First-principles data

formula  functional  remark  result
Hf(0001) [P6₃/mmc]/Nb₅Se₄(110) [I4/m]  r2SCAN+rVV10  -  work of separation 2.43 J/m²; shortest distance across 2.59 Å; contact potential 0.844 eV
Pm-3m HoRh(111) on R-3m Ge4As2Te7(0001)  r2SCAN+rVV10  this method failed a lab check: work of separation  work of separation 2.01 J/m²
Ti(101̄1) [P6₃/mmc]/ScPd₃(100) [Pm3̄m], lattice match 3  r2SCAN+rVV10  -  work of separation 4.87 J/m²; shortest distance across 2.48 Å; contact potential -0.799 eV
PaAs₂(001) [P4/nmm]/Ag₂SiS₃(001) [P2₁/c]  r2SCAN+rVV10  this method failed a lab check: work of separation  work of separation 0.691 J/m²
ZrS(001) [P4/nmm]/As(0001) [R3̄m]  r2SCAN+rVV10  -  work of separation 0.489 J/m²; shortest distance across 2.90 Å; contact potential -0.971 eV
Na₂Se(110) [Fm3̄m]/GaAs(110) [F4̄3m]  r2SCAN+rVV10  -  work of separation 0.510 J/m²; shortest distance across 2.50 Å; interface dipole -1.46 eV
Na(100) [Im3̄m]/Ni(111) [Fm3̄m], lattice match 3  r2SCAN+rVV10  -  work of separation 1.42 J/m²; shortest distance across 2.71 Å; contact potential -2.32 eV
F-43m SiC(110) on Fm-3m LiBr(110), fit 2  r2SCAN+rVV10  -  work of separation 0.736 J/m²; shortest distance across 2.08 Å; interface dipole 1.09 eV
RbSmO₂(0001) [R3̄m]/MgI₂(0001) [P3̄m1]  r2SCAN+rVV10  -  work of separation 0.124 J/m²; shortest distance across 3.79 Å; interface dipole -0.900 eV
Re(101̄1) [P6₃/mmc]/LaAlO₃(110) [Pm3̄m]  r2SCAN+rVV10  this method failed a lab check: work of separation  work of separation 1.87 J/m²
In(110) [I4/mmm]/La₂BiO₂(103) [I4/mmm]  r2SCAN+rVV10  -  work of separation 0.843 J/m²; shortest distance across 2.31 Å; contact potential 0.579 eV
F-43m BN(110) on P42/m PdS(101)  r2SCAN+rVV10  -  work of separation 1.02 J/m²; shortest distance across 1.97 Å; interface dipole 0.509 eV